Simulation summary

dried amorphous SiO₂ substrate with exposed, strained silicon sites and 1.4 × 10¹⁴ free OH groups per cm², C atom (bonded to 3 H and N; C-N 1.45 Å; one of 3 alike) of intact adsorbed Hf(NEtMe)4, adsorption density 0.69 nm⁻² by PBEsol ΔSCF on r²SCAN+rVV10 geometries (remark: not checked against measurements; one small patch, and a learned potential made the glass; the surface is metastable, as it has a lower form; at best metastable, as a reacted form is lower) -> C 1s CLS (reference: C bound to 3 H and 1 N in gas-phase TEMAHf) 0.32 eV